Simulation summary

Calculations on an O vacancy with added F near the interface of amorphous HfO2 on amorphous SiO2 (1.2 Å into the amorphous HfO2 from interface 1) with r2SCAN (remark: one site in one model; includes a wider rearrangement of the stack; not checked against measurements) yield a F dissociation energy to interstitial F 4.7 Å into a-HfO$_{2}$, E$_{F}$ at the CBM of a-HfO$_{2}$ of -0.82 eV.